Computed values

| compound | space group | functional | remark | E_f [eV per atom] |
|---|---|---|---|---|
| ordered Si0.5Ge0.5 | P6_3/mmc | TPSS | doubtful: it includes the strain energy of another functional's geometry | 0.35 |